{"formula": "monoclinic HfO2", "sg": "#14", "case": "point defect Cu_Hf, overall spin moment 2 μB when the defect charge is +1, 1 μB when it is 0", "xc": "HSE06 hybrid DFT", "remark": "the same atoms are lower as another defect; the spin is unsure; the host also self-traps holes; from an extrapolated curve; such barriers missed their lab check, and real ones can be far lower", "Marcus-theory energy barrier to hole capture, initial charge 0 [eV]": 0.09}
{"formula": "diamond cubic Si", "sg": "Fd-3m", "case": "Sb on Si's site next to interstitial N, net spin 1 μB at charge +1 and 0 μB at charge 0", "xc": "DD-r2SCAN", "remark": "other motions may carry the capture; such barriers missed their lab check, and real ones can be far lower", "Marcus electron-capture barrier, q = +1 [eV]": 0.07}